DFT results

r2SCAN+rVV10 gives phosphorus incorporated on the oxygen sublattice (site 3 of 4) in Ba2VO4 (No. 14) (sublattice concentration 1/16) (remark: doubtful: it includes the strain energy of another functional's geometry) a substitution energy of 4.0 eV.